{"formula": "monoclinic ZrSi2O6", "sg": "C2/c", "case": "(001) slab, 7.6 Å film", "xc": "r²SCAN", "EA [eV]": 2.74}